Calculated properties

We ran binary-encounter-Bethe (BEB) theory on G0W0 levels//ωB97X-D3(BJ) on gaseous GeH2F (name: fluorogermyl radical) (remark: not checked against measurements) and found that its electron energy E_max at peak ionization cross section is 78 eV.
We ran HSE06 on r2SCAN geometries on a Ga atom (bonded to 5 O; 3.88 Å from the defect) at interstitial H (charge +1; as a hydroxyl; nearest metals Zn at 2.5 Å, In at 2.7 Å, In at 2.8 Å, In at 2.8 Å and In at 3.4 Å) in amorphous In-Ga-Zn oxide (In:Ga:Zn = 10:1:1) (remark: such values missed their lab check; a learned potential made the glass) and found that its ⁷¹Ga quadrupolar coupling constant C_Q is 24.9 MHz.